First-principles data

Rb2Sr3Cl8 in C2/m; r2SCAN+rVV10; mean atomic volume 36 Å^3/atom
Ag3O(SO4) in Cc; r2SCAN; crystallographic density Dx 5.52 g/cc; energy relative to competing phases 82 meV per atom; cohesive energy 3.59 eV/atom
BaSr3Be4F16 in P1, (01-1) slab; r2SCAN; specific surface energy 0.4 J/m2
fluorite-type magnesium fluoride, (211) slab; r2SCAN (remark: perhaps lowered by a distortion); specific surface energy 0.6 J/m2